r2SCAN+rVV10 run on strontianite (strontium carbonate) (Pnma), (2 1 0)-oriented surface finished: surface energy γ = 0.68 J m-2
r2SCAN run on Y3Cu2Ga9 (Immm), (130) surface finished: surface energy γ = 1.00 J m-2
r2SCAN+rVV10 run on CuGeAsTe (R3m), (10-14) surface finished: surface energy γ = 0.60 J m-2
r2SCAN run on β-tungsten monoboride, (1 5 0)-oriented surface finished: surface energy γ = 2.78 J m-2
r2SCAN run on InBa2 (Pnma), (1 0 0)-oriented surface finished: surface energy γ = 0.40 J m-2
r2SCAN run on Sc6Ba5O14 (Cmc21), (1 1 0)-oriented surface finished: surface energy γ = 0.95 J m-2
r2SCAN run on Zn2SrAs2 (Pnma), (1 0 0)-oriented surface finished: surface energy γ = 0.69 J m-2
r2SCAN run on Pt5CdP (P4/mmm), (111) surface (remark: perhaps lowered by a distortion) finished: surface energy γ = 1.47 J m-2
r2SCAN run on CuPt2Zr (P4/mmm), (1 1 1)-oriented surface finished: surface energy γ = 1.26 J m-2
r2SCAN run on MoAlB MAB phase (Cmcm), (010) surface finished: surface energy γ = 1.96 J m-2
r2SCAN run on Mg3Nb6O11 (P-3m1), (01-11) surface (remark: may be polar) finished: surface energy γ = 1.67 J m-2
r2SCAN run on Ir2RuSi2 (P-3m1), (10-11)-oriented surface finished: surface energy γ = 2.21 J m-2
r2SCAN run on TiAs2O7 (titanium pyroarsenate) (C2/c), (1 0 0)-oriented surface finished: surface energy γ = 0.67 J m-2
r2SCAN run on Y6Co2Hg (Immm), (110) surface finished: surface energy γ = 0.96 J m-2
r2SCAN run on SnLi2SeS2 (Cmc21), (1 0 0)-oriented surface finished: surface energy γ = 0.30 J m-2
r2SCAN run on Sc2FeGa8 (P4/mmm), (101) surface finished: surface energy γ = 1.21 J m-2
r2SCAN run on Pd2PtBi (Pmma), (100) surface finished: surface energy γ = 0.98 J m-2
r2SCAN+rVV10 run on NaGeP (P63mc), (0001)-oriented surface (remark: may be polar) finished: surface energy γ = 1.02 J m-2
r2SCAN run on Sc5Ge4 (Pnma), (001) surface (remark: perhaps lowered by a distortion) finished: surface energy γ = 1.33 J m-2
r2SCAN+rVV10 run on CdPb23O24 (Amm2), (1 0 2)-oriented surface finished: surface energy γ = 0.40 J m-2
r2SCAN run on NbTi2Si (P42/n), (1 1 0)-oriented surface finished: surface energy γ = 2.06 J m-2
r2SCAN+rVV10 run on caesium silver antimony chloride double perovskite (Fm-3m), (3 1 1)-oriented surface (remark: perhaps lowered by a distortion) finished: surface energy γ = 0.30 J m-2
r2SCAN run on RuAl15Y16O48 (P-1), (1 2 0)-oriented surface finished: surface energy γ = 1.67 J m-2
r2SCAN+rVV10 run on Ag8Cd3Ge4TaTe12Se4 (Cm), (2 0 1)-oriented surface finished: surface energy γ = 0.36 J m-2